DFT results

AlIn3PNSb2 (Pm, no. 6) by optB88-vdW => calculated bandgap 0.00 eV
TiNb2Mg (P4/mmm, no. 123) by HSE06 => lowest ω_opt(Γ) (< 0 if imaginary) 86.98 cm⁻¹
SrNiSn2Ge (I4mm) by PBEsol => heat of formation -0.51 eV/atom
SnHf3Ba4O12 (P4/mmm, no. 123) by PBEsol => bulk modulus 165 GPa
LaSi2Al2 (I4/mmm, no. 139) by r²SCAN => crystal density 4.296 g cm⁻³, mean nearest-neighbour distance 2.685 angstrom, unit-cell parameter a 4.145 angstrom, lattice parameter c 11.20 angstrom, average nearest-neighbor distance at the 5-coordinate Si site 2.567 angstrom
Ga2Sc2La (I4/mmm, no. 139) by r²SCAN => average volume per atom 24.2 Å^3/atom
LaLuO3 (R-3) by PBEsol => lowest ω_opt(Γ) (< 0 if imaginary) 110.4 cm⁻¹, orientationally averaged electronic relative permittivity εr,∞ 4.539, static refractive index n(0) averaged over directions 2.130, ne − no -0.043
ScSbO3 (C2/m, no. 12) by HSE06 => calculated minimum vertical band gap 4.204 eV
AlTiY (P4/nmm, no. 129) by PBEsol => average volume per atom 22.0 Å^3/atom
ordered In2Si1.5Ge0.5O7 (R-3m, no. 166) by MACE-MPA-0 (machine-learned potential) => bulk modulus 210 GPa
ordered CoSi1.5Ge0.5 (Pn-3m, no. 224) by r²SCAN (remark: doubtful) => DOS within ~0.4 eV of EF 0.317 states/eV per atom
InCd2Ca (Fm-3m, no. 225) by PBEsol (remark: without LO-TO splitting) => highest phonon wavenumber at q = 0 (without LO–TO splitting) 180 cm⁻¹
ordered ZnS0.75Te0.25 (Cm, no. 8) by Stillinger-Weber (force field) => Hill shear modulus 33.50 GPa, modulus of elasticity (Hill average) 88.94 GPa, νH 0.328, polycrystalline P-wave velocity 5.366 km s⁻¹, transverse acoustic velocity vT in polycrystalline form 2.717 km s⁻¹, Debye temperature derived from elastic moduli 322.6 K
ordered Al1.5In0.5S3 (Cm, no. 8), (001) plane strained biaxially by +1% by r²SCAN => calculated minimum vertical band gap 2.881 eV
GaSc3O6 (P-3m1, no. 164) by HSE06 => crystal density 4.205 g cm⁻³, mean nearest-neighbour distance 2.050 angstrom, unit-cell parameter a 3.348 angstrom, lattice parameter c 12.23 angstrom, average nearest-neighbor distance at the 6-coordinate Ga site 2.133 angstrom
CdLiCs2F6 (I4/mmm, no. 139) by PBEsol => average volume per atom 16.1 Å^3/atom